Simulation summary

Formula  Symmetry  System  Method  Remark  Result
amorphous In-Zn-O with In:Zn = 5:1  -  O atom (bonded to 3 In; 2.73 Å from the defect) at an O vacancy holding one H (charge +1; as H on metal; the missing O was bonded to 3 In; nearest metals In at 2.1 Å, In at 2.3 Å, In at 2.5 Å, In at 3.1 Å and In at 3.2 Å)  r2SCAN meta-GGA  such values missed their lab check; a learned potential made the glass  ¹⁷O QCC (C_Q) 4.00 MHz; quadrupole asymmetry parameter η 0.33
aqueous conversion of [Hf(C2H3O2)2(OH)2(H2O)2] (pentagonal bipyramidal, singlet, ligand bound by 3 carboxyl O) to [Hf(C2H3O2)2(OH)2(H2O)2] (octahedral, singlet, ligand bound by 2 carboxyl O)  -  ligand, in any protonation state: acetate  r2SCAN-D4/SMD//B3LYP-D4 with no outer waters  not checked against measurements  change in standard Gibbs free energy at 25 °C -3.6 kJ/mol
rearranged AsOBr2⁺ → AsOBr⁺ + Br (gas phase)  -  -  ωB97M-V//ωB97X-D3(BJ)  not checked against measurements  0 K dissociation energy 2.23 eV
ZnF⁻ formation by electron attachment to gas-phase ZnFBr with loss of a neutral bromine atom  -  -  B2GP-PLYP-D3(BJ)//ωB97X-D3(BJ)  not checked against measurements  0 K thermochemical threshold energy 1.88 eV
process SnHCl2(g) + e⁻ → SnHCl(g) + Cl⁺(g) + 2e⁻  -  -  PBE0-D3(BJ)//ωB97X-D3(BJ)  not checked against measurements  0 K thermochemical threshold energy 15.50 eV
Si-O bond-breaking step in the wet etch of Si(OH)3-OSn(OH)3 (cluster model of Sn silicate) by aqueous F⁻  -  with 3 extra explicit water molecules and 1 M etchant, via an associative route other than the lowest route identified  ωB97M-V/C-PCM//B3LYP-D4  this method missed its lab check; the metal has fewer neighbors than in many solids, so may react far more easily than its film; the metal may hold too few waters; forms with a further bridge, which can be much lower, were left out  Δ‡G at 25 °C (greatest increase from the reactants or any preceding local minimum) 72.2 kJ/mol
MoSi2  I4/mmm  (112) surface, C11b structure, 15.7 Å slab, relaxed in the 1×1 cell, cut between atomic planes 0.67 Å apart, with Si outermost on both sides, for the Si atom 1.43 Å below the outermost atom  r2SCAN meta-GGA  -  outward displacement from the ideal bulk position -0.09 Å; lateral atomic relaxation from the bulk-truncated position 0.00 Å; net Bader charge -0.24 e; nearest-neighbour Si-Si distance 2.347 Å
isolated Fe atom on substrate-free 1H-WS2 single layer with a same-side S vacancy pair on nearest-neighbour sites of the upper face  -  -  RPBE on r2SCAN+rVV10 geometries  the same calculation in r2SCAN+rVV10 missed its lab check  adsorption energy at the most stable site, relative to the isolated atom (positive = bound) 3.23 eV; ETS − E_free atom for penetration through the sheet 0.49 eV; energy of the lowest-energy site referenced to the adatom on the pristine sheet -2.01 eV; relative energy of the pass-through transition state (zero: adatom on pristine sheet) 1.70 eV
P42/nmc tetragonal Hf0.5Zr0.5O2 containing 12.5% aluminum and 12.5% tantalum on the metal sites  -  stress-free, Hf12Zr12Al4Ta4O64 SQS supercell, one configuration  HSE06 on r2SCAN+rVV10 geometries  not checked against measurements; the tetragonal cell is distorted, and is tetragonal only on average  HOMO energy relative to the polar Pca2_1 phase, anion-aligned -0.24 eV; CBO with respect to the polar Pca21 phase, aligned at the anions -0.22 eV
O on C's site in a stack of monoclinic HfO2(001) between TaC(001) electrodes  -  interface 1, 1.1 Å from the electrode's outermost plane, site bonded to 1 Hf and 5 Ta, 7.5×10¹³ /cm²  LAK  one site in one model; the defect moves or rebonds away from this site; includes another atom's leaving its site; includes a wider rearrangement of the stack; not checked against measurements  formation energy at the electrode's Fermi level (against O2 molecules and graphite) -3.91 eV
C at the asymmetric 31° grain boundary (-5 -3 4)/(-3 2 1) in θ-CuAl2  -  lowest arrangement found, 5.44 solute atoms per nm²  r2SCAN + Landauer transport  this method missed its lab check on pure metals' clean boundaries; the solute changed the boundary's structure; a lower structure may exist  increase in resistance-area product over the clean boundary 0.367 fΩ m²; specific resistance 1.37 fΩ m²; mean electron reflection probability for incidence from the (-5 -3 4) grain 57.1 %; mean electron reflection probability for incidence from the (-3 2 1) grain 55.7 %; ballistic Landauer conductance per unit area 0.4129 ×10¹⁵ S/m²
Mo(CH2CHCH2)Cp(CO) adsorbed on Mo(321)  -  -  optB88-vdW//rev-vdW-DF2  the same calculation in rev-vdW-DF2 missed its lab check  formation energy w.r.t. Mo(s) + CH4(g) + H2O(g) + H2(g) 5.78 eV
Al7BN8  Cm  Zr on the Al site (ZrAl), ordered alloy, 4b site with 4 N nearest neighbors at an average distance of 1.90 Å, chemical potentials set to those of the pure elements  HSE06 hybrid DFT  a hybrid suits this metal reservoir poorly; not checked against measurements  formation energy (EF = Eg/2) 0.74 eV; lowest-formation-energy charge state at midgap 1 e; formation energy in the +1 charge state with the Fermi level at the valence band maximum -1.78 eV; formation energy in the 0 charge state with the Fermi level at the valence band maximum 1.88 eV; formation energy in the -1 charge state with the Fermi level at the valence band maximum 5.99 eV; formation energy in the -3 charge state with the Fermi level at the valence band maximum 15.99 eV
the aqueous conversion of [WO2(C2H4O2)2(OH)2] (distorted octahedral, singlet, ligand bound by 2 carboxyl O, protonated at carboxyl O ×2) to [WO(C2H3O2)(C2H4O2)(OH)3] (octahedral, singlet, ligand bound by 2 carboxyl O, protonated at carboxyl O)  -  balanced by liquid water; ligand, in any protonation state: acetate  LC-ωPBE-D3(BJ)/SMD//B3LYP-D4 with no outer waters  not checked against measurements  change in standard Gibbs free energy at 25 °C 9.2 kJ/mol
polar orthorhombic (Pca21) HfO2 with Ni on 3.12% of the cation sites and compensating vacancies on 1.56% of the O sites  -  stress-free, one quasi-random Hf31NiO63 cell, single domain, axis 1 the long one and 3 along the polarization as counted from fluorite  DFT (PBEsol)  not checked against measurements  piezoelectric charge constant d33 -1.7 pm/V; piezoelectric charge constant d31 -2.5 pm/V; piezoelectric charge constant d32 -1.9 pm/V; piezoelectric charge constant d15 -2.5 pm/V; piezoelectric charge constant d24 7.5 pm/V; effective thin-film piezoelectric constant d33,f, clamped in plane, along c -3.13 pm/V
bare Ge(100), with buckled dimers (p(2×2))  -  B atom (in B2H6; bonded to 3 H, and to Ge of the surface) of reacted B2H6 (rearranged), coverage 0.78 per nm²  r2SCAN+rVV10  other products may be lower  shortest B–H bond length 1.19 Å; maximum bond distance r_max(B–H) 1.33 Å; B–Ge(surf) bond length 2.08 Å; vertical offset Δz from the highest non-H atom of the pre-adsorption surface 1.7 Å
stepped Si(001)-2x1:Cl surface, SB steps, rebonded edge structure  -  reaction Si2H6(g) + Cl* → SiH3* + SiH3Cl(g) (exchange with a surface group; the two bonds swap partners) at a surface Si atom that is rebonded to a step, periodic surface cell, 4.73 nm²  r2SCAN+rVV10  not checked against measurements; includes a rearrangement after desorption; other bonds change too; the product isn't quite the equation's  product desorption energy -1.77 eV
AlN(10-10), with one OH on each top Al and one H on each top N, after adsorbing 6.5 HF per nm²  -  removal of one surface atom as NH3(g), 0.93 nm^2 surface supercell  HSE06//r2SCAN+rVV10  not checked against measurements; a rebuilt layer, which a real surface needn't reach; an upper bound; the starting surface has a lower form  E_rem, lowest value among the sites found, any ligands sourced from the surface 0.33 eV
amorphous TiO2 with 4.1 OH/nm²  -  reaction OH* + AcOH → OAc* + H2O (AcOH = acetic acid), 1.46 nm² slab cell, gas phase at 10 Pa  transition-state theory on ωB97M-V//r2SCAN+rVV10  r2SCAN+rVV10 missed its lab check on sticking probabilities; one patch of a glass that a learned potential made  log₁₀ of the net reaction rate per surface site (s⁻¹) at 150 °C, side reactions ignored 4.5; log₁₀ of the net reaction rate per surface site (s⁻¹) at 250 °C, side reactions ignored 4.5; log₁₀ of the net reaction rate per surface site (s⁻¹) at 350 °C, side reactions ignored 4.4; log₁₀ of the net reaction rate per surface site (s⁻¹) at 450 °C, side reactions ignored 4.4
Rh  Fm-3m  free-standing 0.56 nm diameter [111] nanowire, 12 atoms per repeat  RPBE on rescaled r2SCAN geometries  a lower magnetic state may have been missed  electronic density of states at the Fermi energy, N(EF) 1.96 states/(eV atom)
interstitial N at the metastable form of the coincidence interface of C54 TiSi2(001) with N-terminated TiN(111)  -  1 solute atom/1.38 nm², supercell matching 7:19 surface cells, rotation θ = 4.2°, ε(TiN) = -3.1%, -3.6%, with a < b < c  r2SCAN meta-GGA  this method missed its lab check; an idealized interface, with no sites tried inside the TiN; the clean interface may be only metastable; the fracture surfaces are metastable; the host has moments that may be an artifact; the conductor would break within itself first  Rice-Wang strengthening energy per solute atom (positive = strengthening, negative = embrittling), solute remaining on the TiN surface 1.40 eV; ΔW_sep (solute on the TiN fracture surface) 0.16 J m-2
isolated slab with 12 metal-atom layers built from bulk ferroelectric Pca21 Hf0.5Zr0.5O2 in the (011) orientation  -  P ∥ c, alt. Hf/Zr planes, 1×2 cell, 1 O²⁻ per 75 Å² relocated from (−) face to (+) face  r2SCAN on r2SCAN+rVV10 geometries  not checked against measurements; rough, as the bare film leaves this phase  per-pair energy of adding charges to the surfaces of the bare film (negative means energetically favourable) 1.297 eV
Cl at the asymmetric 52.2° grain boundary (3 -4 0)/(2 -11 10) (Σ75) in fcc Ir  -  minimum-energy arrangement found, solute density 3.61 atoms nm⁻²  r2SCAN + Landauer transport  this method missed its lab check on pure metals' clean boundaries; the solute changed the boundary's structure; a lower structure may exist  increase in resistance-area product over the clean boundary 0.166 fΩ m²; specific resistance 0.753 fΩ m²; mean electron reflection probability for incidence from the (3 -4 0) grain 60.7 %; mean electron reflection probability for incidence from the (2 -11 10) grain 60.1 %; ballistic Landauer conductance per unit area 0.8021 ×10¹⁵ S/m²
wurtzite AlN with Zn on 8.33% of the cation sites and V on 4.17% of the cation sites  -  stress-free, one quasi-random Al42Zn4V2N48 cell, single domain  HSE06 hybrid DFT  not checked against measurements  piezoelectric tensor element e33 1.40 C m⁻²; piezoelectric tensor element e31 -0.55 C m⁻²; piezoelectric tensor element e15 -0.28 C m⁻²; effective piezoelectric stress coefficient e31,f of a clamped film -0.98 C m⁻²